- trigonal ordered PtS1.5Se0.5 (P3m1): PBE+D3(BJ) density 8.190 g/cm³, mean distance to the nearest neighbour 2.416 Å, lattice constant a 3.595 Å, lattice constant c 10.24 Å, mean distance from the Pt site to its 6 nearest neighbours 2.422 Å
- chalcopyrite CdGeAs2 (I-42d): SevenNet-l3i5+D3(BJ) (machine-learned potential) volume 25 Å³ per atom
- GeSi9C2 (Cm), -3% biaxial strain in the (010) plane: r²SCAN longest distance from C to its first shell of neighbours 2.070 Å, strain normal to the (010) plane 1.869 %
- B1 AlN, (001) in-plane biaxial strain of -2%: GW (G0W0@LDA) calculated band gap 5.8 eV [experiment: unstrained AlN (wurtzite, P63mc): band gap = 6.23 eV (direct)]
- hexagonal NiAl (P-6m2): PBE density of states within about 0.2 eV of the Fermi level 0.395 states/eV per atom, mean Fermi velocity 6.132 10⁵ m/s, Drude plasma energy (mean over directions) 6.081 eV, Drude plasma energy (in the basal plane) 4.787 eV, Drude plasma energy (along c) 8.069 eV, resistivity times mean free path, ρλ (mean over directions) 10.21 10⁻¹⁶ Ω m²
- K2CoI4 (P21/m), +0.8% biaxial strain in the (001) plane: PBEsol volume 39 Å³ per atom
- orthorhombic Sr2Cu2SiGe (Pmm2): PBEsol longest distance from Sr to its first shell of neighbours 3.352 Å
- rutile-type SiO2: rigid-ion Morse (force field) energy relative to the P1 structure 52.52 meV/atom